Simulation summary

Crystal, System, Functional, Remark, Result
"Ru(0001), with a quarter layer of O in hcp hollows (2×2)", "bis(ethylcyclopentadienyl)ruthenium adsorbed on a full inhibitor layer of (dimethylamino)trimethylsilane (bound by SiMe3(NMe2) → SiC3H9* + C2H6N*; 1.1 per nm²), less one molecule per cell,, 1.76 nm² cell, gas at 10 Pa", transition-state theory on r2SCAN+rVV10, not checked against measurements; with estimated vibrations, "base-10 logarithm of the equilibrium fractional coverage of the intact adsorbate at 250 °C, without reactions 0.0"
pristine TiN(100), "reaction C2H3O2* + H2 → AcOH + H* at a full inhibitor layer of acetic acid (bound by AcOH → C2H3O2* + ½ H2; 5.6 per nm²), 1.78 nm² cell, gas at 10 Pa", transition-state theory on r2SCAN+rVV10, this method missed its lab check on layers' densities and losses, "Arrhenius desorption energy E_des of the gaseous product, T = 250 °C 1.83 eV; log10 A (s⁻¹) for desorption of the gaseous product at 250 °C 17.9; log10 of the desorption rate constant of the gaseous product in s⁻¹ at 250 °C 0.4"
bare W(110), "reaction [C3H2N2]H* + Hf(NMe2)4 → [C3H2N2]Hf(NMe2)3* + HNMe2 (Hf(NMe2)4 = tetrakis(dimethylamido)hafnium) at a full inhibitor layer of imidazole (bound by imidazole → C3H3N2* + ½ H2; 6.1 per nm²), less one molecule per cell,, 1.48 nm² cell", optB88-vdW//r2SCAN+rVV10, not checked against measurements, "ETS relative to the separated reactants 0.11 eV; ETS − EIS, with the adsorbed state as initial state (IS) 1.39 eV; reaction energy with the products still adsorbed, referenced to the separated reactants -0.25 eV; reaction energy from the separated reactants to the separated products -0.31 eV"
amorphous SiO2 with 4.1 OH/nm², "reaction O-[C10H23Si]* + MoO2Cl2 → O-MoOCl2(O[C10H23Si])* at a full inhibitor layer of (dimethylamino)dimethyl(octyl)silane (bound by SiMe2(nOct)(NMe2) + H* → SiC10H23* + C2H7N; 2.8 per nm²), less one molecule per cell,, 1.45 nm² cell", ωB97M-V//r2SCAN+rVV10, not checked against measurements; one patch of a glass that a learned potential made; the reference layer relaxed to a lower form; the slab has a lower form, "ETS relative to the separated reactants 1.07 eV; ETS − EIS, with the adsorbed state as initial state (IS) 1.76 eV; reaction energy with the products still adsorbed, referenced to the separated reactants -0.31 eV"
amorphous HfO2 with 6.7 OH/nm², "reaction O-H* + HfCp(NMe2)3 → O-Hf(C5H5)(NMe2)2* + HNMe2 (HfCp(NMe2)3 = (cyclopentadienyl)tris(dimethylamido)hafnium) at a full inhibitor layer of octylphosphonic acid (bound by OctPO3H2 + OH* → PC8H17O3* + H* + H2O; 5.0 per nm²), 1.19 nm² cell, gas at 10 Pa", transition-state theory on ωB97M-V//r2SCAN+rVV10, "not checked against measurements; a structure isn't fully relaxed; from a constrained structure, not a true saddle; one patch of a glass that a learned potential made; the reference layer relaxed to a lower form; with estimated vibrations", "lg(k/s⁻¹) for the reaction starting from the adsorbed state, 250 °C -158.6"